trigonal Nb3SeBr7 (P3m1, trigonal) was studied in r2SCAN+rVV10, where its heat capacity per unit mass at constant volume and 298 K equals 0.282 kJ/(kg K).

orthorhombic La3Gd5O12 (lanthanum gadolinium oxide) (I2_12_12_1, orthorhombic) was studied in DFT (r2SCAN), where its heat capacity per unit mass at constant volume and 298 K equals 0.303 kJ/(kg K).